DFT results

[r2SCAN+rVV10] TiN(111), with a full layer of O in the places of the next N, and H on one O in three, full inhibitor layer of 3-hexyne (bound by hexyne + H* → C6H11*), 1.62 nm² cell, 3.1 molecules per nm²: maximum opening diameter after the weakest-bound molecule is lost = 2.4 Å, fractional coverage based on van der Waals radii = 0.93, maximum opening diameter = 1.5 Å, mean molecular height above the surface, measured to the topmost atom = 5.3 Å